First-principles data

C49 hafnium digermanide, (0 0 1) facet, 9.3 Å thick by DFT (LDA) => surface energy 1.48 J/m²
Ta2TiC3 in Immm, (001) surface, 9.4 Å film by DFT (PBE) => density of states within about 0.2 eV of the Fermi level 0.343 states/eV per atom
Ca$_{6}$N$_{2}$SbAs in No. 225, neutral O$_{\mathrm{i}}$ center, 30-atom host supercell by DFT (PBE) => calculated widest gap near the Fermi level 0.299 eV, calculated gap between filled and empty levels 0.299 eV
Li4Cl3Br in Cmmm, Te substituting for Cl (site 2 of 2), 1 in 12 by DFT (PBE) => net spin moment of the cell 1 μB, largest spin moment on one atom 0.320 μB
NaFeO2 in C2/m by DFT (r2SCAN) => largest spin moment on one atom 4.070 μB [expt.: NaFeO2 (β, Pna21): ordered moment = 4.2 μB (for Fe, 290 K)]
SiO2 in P6322, F substituting for O (site 2 of 2), 1 in 24 by PW91 (remark: doubtful: it includes the strain energy of another functional's geometry) => substitution energy 3.80 eV
brookite (titania), (0 1 0) facet, 13.9 Å thick by DFT (PBE) => ionization potential 7.74 eV [expt.: TiO2 (phase not stated): ionisation energy = 7.3 eV]
WC-type tungsten mononitride, (11-20) facet, 7.2 Å thick by PW91 => calculated band gap 0.00 eV
Li2O in Fm-3m, (111) surface, 21.4 Å film by DFT (PBEsol) => electron affinity 0.99 eV
rutile-type zirconium dioxide in No. 136, (0 0 1) facet, 8.1 Å thick by DFT (PBE) => ionization potential 4.89 eV
Ag3CuI4 in P-43m, neutral H interstitial, 32-atom cell, from the pure elements by DFT (PBE) => formation energy 1.36 eV
Hg3S2Te in P3m1 by SCAN (remark: doubtful: it includes the strain energy of another functional's geometry) => formation energy -0.13 eV per atom
NiAl3 in Cmmm, Cd substituting for Al (next to 10 Al and 2 Ni), 1 in 24 by DFT (PBE) => density of states within about 0.4 eV of the Fermi level 0.433 states/eV per atom
SnSiGe2 in R3m, (11-20) surface, 8.2 Å film, hydrogen-capped by DFT (PBEsol) => calculated smallest direct gap 1.076 eV
Ga$_{4}$Al$_{2}$P$_{3}$Sb$_{3}$ in No. 115, neutral Va$_{\mathrm{P}}$ center (next to 2 Al and 2 Ga), 24-site supercell, all Δμ = 0 relative to the elemental phases by PET-MAD-S 1.6 (machine-learned potential) => formation energy 3.21 eV
Hf$_{2}$Al$_{3}$ in No. 43 by WC => density of states within about 0.4 eV of the Fermi level 0.521 states/eV per atom
oP10-iron tetraboride, (0 1 0) facet, 7.9 Å thick by DFT (PBE) => density of states within about 0.2 eV of the Fermi level 0.315 states/eV per atom, spin polarisation near the Fermi level -26.64 %, largest spin moment on one atom 0.709 μB
MgSn3O4 in Pmm2 by r2SCAN+D3(BJ) => hole mass (harmonic mean over directions) 0.588 m_e
LaYCo$_{4}$Au$_{4}$As$_{4}$ in No. 6 by AM05 => net magnetic moment 0.08 μB per atom
MoReS$_{4}$ in No. 51, atomically thin sheet, 1-layer-thick film by PBE+D3(BJ) => density of states within about 0.2 eV of the Fermi level 0.511 states/eV per atom
cadmium telluride, slab model of the (10-10) surface, about 12 Å thick, with sulfur in place of the outermost tellurium by PBEsol+D3(BJ) => electron affinity 4.69 eV
YMnAl, slab model of the (100) surface, ~10 Å thick, indexed on the ordered crystal's axes, outermost Al replaced by As by DFT (PBEsol) (remark: doubtful) => mean distance to the nearest neighbour 2.580 Å, height between the outermost atoms 8.102 Å, distance from a replaced site to the nearest atom of the rest of the film 2.444 Å
Rb$_{2}$PbSnCl$_{6}$ in No. 83 by PET-OMat-S (machine-learned potential) => formation energy -1.63 eV per atom
BaCu2S2 in I4/mmm, Cs substituting for Ba, 1 in 5 by DFT (PBEsol) => calculated widest gap near the Fermi level 0.615 eV, calculated gap between filled and empty levels 0.000 eV [expt.: undoped BaCu2S2 (α, Pnma): band gap = 2.3 eV]
rocksalt niobium monocarbide, (0 0 1) facet, 4.5 Å thick by DFT (r2SCAN) (remark: doubtful: it includes the strain energy of another functional's geometry) => surface energy 1.55 J/m² [expt.: NbC (Fm-3m): mean surface energy = 2.35 J/m²]
TiNbGe4 in C2 by DFT (r2SCAN) => density of states within about 0.4 eV of the Fermi level 0.469 states/eV per atom
CrMnTe2 in P4/mmm, (110) surface, 11.5 Å film by DFT (PBE) => mean distance to the nearest neighbour 2.805 Å, distance between the film's outermost nuclei 8.943 Å, shortest distance between two atoms 2.749 Å
Hg2TeS in P-4m2 by PET-OMat-S (machine-learned potential) => elastic Debye temperature 140.8 K
Hf$_{3}$Nb$_{2}$CN$_{4}$ in No. 166, neutral Va$_{\mathrm{N}}$ center (next to 3 Hf and 3 Nb), 40-site supercell, all Δμ = 0 relative to the elemental phases by DFT (r2SCAN) (remark: doubtful: it includes the strain energy of another functional's geometry) => formation energy 2.20 eV
ordered Sc$_{2}$Se$_{0.5}$Te$_{2.5}$ in No. 8 by rev-vdW-DF2 => lattice constant a 14.76 Å, lattice constant b 3.858 Å, lattice constant c 10.00 Å, density 5.277 g/cm³, mean distance to the nearest neighbour 2.798 Å, β of the conventional cell 97.62 °
ScTaRu2 in Fm-3m, (110) surface, 11.1 Å film by r2SCAN+SOC => density of states at the Fermi level 0.715 states/eV per atom
LaNi$_{2}$Ge$_{2}$ in No. 139, (1 0 0) facet, 6.2 Å thick by DFT (PBEsol) => work function 3.84 eV